Computed values

Crystal	Space group	System	Functional	Result
AgGaOS	P21/c	electrons	r2SCAN+SOC	Seebeck coefficient at 900 K (doping 1e+18 per cm³) -491 μV/K; Seebeck coefficient at 900 K (doping 1e+19 per cm³) -297 μV/K; Seebeck coefficient at 900 K (doping 1e+20 per cm³) -125 μV/K
hexagonal Sr3BO3As	#194	hole-type charge carriers	HSE06+SOC	Seebeck coefficient at 900 K (doping 1e+18 per cm³) 772 μV/K; Seebeck coefficient at 900 K (doping 1e+19 per cm³) 574 μV/K; Seebeck coefficient at 900 K (doping 1e+20 per cm³) 375 μV/K; Seebeck coefficient at 900 K (doping 1e+21 per cm³) 178 μV/K
Ni6O7	P-1	at 600 K	r2SCAN+U	frequency below which heat is carried in 100 nm grains (50%) 92 cm-1; frequency below which heat is carried in 100 nm grains (90%) 204 cm-1
C16H12Ag2N8	P-1	-	r2SCAN and r2SCAN+rVV10	electronic permittivity 3.02; ionic permittivity 0.91; refractive index 1.74; birefringence 0.325; reflectance below the gap 0.073; electronic polarisability 40.6 Å³ per formula unit